Simulation summary

DFT (r2SCAN) predicts that La8Ni2Ir (C2/m) has a normalized volume derivative of the magnetic moment, (V/M)(dM/dV) of 1.75 and a bulk modulus B of 24.9 GPa.
DFT (r2SCAN) predicts that RuO2 (P21/c) has a normalized volume derivative of the magnetic moment, (V/M)(dM/dV) of 3.13 and a bulk modulus B of 251 GPa. Experimentally, RuO2 (phase not stated) has a bulk modulus of 270 GPa (single crystal, isothermal, K' assumed 4, diamond anvil cell XRD).
DFT (r2SCAN) gives ScZrTi2As2 (I4mm) a normalized volume derivative of the magnetic moment, (V/M)(dM/dV) of 1.53 and a bulk modulus B of 127 GPa.
DFT (r2SCAN) predicts that Nb6PtAl (Pm-3) has a normalized volume derivative of the magnetic moment, (V/M)(dM/dV) of -0.68 and a bulk modulus B of 192 GPa.
DFT (r2SCAN) gives Co2MnSn (P4/mmm) a normalized volume derivative of the magnetic moment, (V/M)(dM/dV) of 0.97 and a bulk modulus B of 154 GPa.
DFT (r2SCAN) gives MnRh5 (Cmmm) a normalized volume derivative of the magnetic moment, (V/M)(dM/dV) of 1.50 and a bulk modulus B of 230 GPa.
DFT (r2SCAN) gives CsMn2P2 (I4/mmm) a normalized volume derivative of the magnetic moment, (V/M)(dM/dV) of 0.34 and a bulk modulus B of 30.0 GPa.
DFT (r2SCAN) predicts that Ba3PtO6 (C2/m) has a normalized volume derivative of the magnetic moment, (V/M)(dM/dV) of 0.04 and a bulk modulus B of 94.2 GPa.